DFT results

When Ge1 S1 Sn1 Te1 (P4mm) is calculated with DFT (r2SCAN) (remark: doubtful: the gap is so narrow that the bands may be inverted), the hole effective mass (harmonic mean over directions) is 0.123 m0. When As1 Ga1 In1 N1 (P3m1) is calculated with DFT (PBE), the lattice constant a is 3.807 Å, the lattice parameter c is 6.270 Å, the ρ_calc is 5.769 g/cm³, the average nearest-neighbor distance is 2.159 Å and the mean bond length at the In site for 3-fold coordination is 2.283 Å. When Hf1 S1 Se2 Te1 Ti1 (P3m1) (1 + 1 superlattice) is calculated with DFT (r2SCAN), the theoretical electronic band gap is 0.00 eV. We ran DFT (LDA) on a freestanding sheet of Pt1 S1 Se1 (two layers, turned 180°, Se over S) (remark: doubtful) and found that its E_vac − E_VBM is 6.40 eV. When Bi1 Na6 P1 (P-6m2) (3 + 3 superlattice) is calculated with revPBE+D3 (remark: doubtful: it includes the strain energy of another functional's geometry), the formation energy is -0.34 eV atom⁻¹. When a freestanding sheet of Al1 Cd1 In1 S4 (two layers, turned 180°, S over S) is calculated with HSE06@PBE (remark: doubtful), the E_vac − E_VBM is 5.73 eV. When Co1 Fe2 Mn2 Ni1 Pt2 (Pc) (2 + 2 superlattice) is calculated with DFT (PBEsol), the mean bond length at the Ni site for 12-fold coordination is 2.600 Å and the mean bond length at the Co site for 12-fold coordination is 2.600 Å. When C4 Nb1 Ta2 V1 (P-6m2) (1 + 1 superlattice) is calculated with AM05, the DOS near EF (about ±0.4 eV) is 0.809 states/eV per atom and the highest spin moment of any atom is 0.001 μB. We ran PBE+D3+SOC on Al1 As2 Ga2 In1 N2 (Pc) (2 + 2 superlattice) and found that its DOS near EF (about ±0.4 eV) is 0.135 states/eV per atom. We ran DFT (PBE) on Bi1 Na1 Se2 (P3m1) and found that its hole effective mass (harmonic mean over directions) is 0.304 m0 and its frequency of the highest optical mode at Γ in the computed cell is 196.3 cm^-1. We ran DFT (PBE) on In1 Y2 (P63/mmc) and found that its formation energy is -0.41 eV atom⁻¹. We ran r²SCAN+rVV10 on Ge1 S1 Se1 Sn1 (Pm) and found that its ρ_calc is 5.193 g/cm³, its average nearest-neighbor distance is 2.560 Å, its lattice constant a is 4.532 Å, its b-axis length is 3.873 Å, its lattice parameter c is 11.02 Å and its β angle of the conventional unit cell is 90.14 deg. When scandium tantalate (Cmmm) is calculated with DFT (r2SCAN), the mean atomic volume is 11.9 A^3/atom. We ran hybrid DFT (HSE06) on a freestanding sheet of Bi2 Se1 Te2 (two layers, parallel, Te over Se) and found that its E_vac − E_VBM is 5.27 eV. When Hf1 Mo1 Si4 Ti1 W1 (Pmm2) (1 + 1 superlattice) is calculated with PET-MAD-S 1.6 (machine-learned potential), the shear modulus (VRH average) is 67.03 GPa, the modulus of elasticity (Hill average) is 175.4 GPa, the frequency of the highest optical mode at Γ in the computed cell is 405.6 cm^-1, the ν (Hill average) is 0.308, the longitudinal acoustic velocity (polycrystalline average) is 5.395 km/s and the transverse acoustic velocity vT in polycrystalline form is 2.839 km/s. When a freestanding sheet of titanium ditelluride (two layers, parallel, Te over Ti) is calculated with DFT (LDA), the DOS near EF (about ±0.2 eV) is 0.492 states/eV per atom and the binding energy per unit area between the two layers is 0.236 J/m2.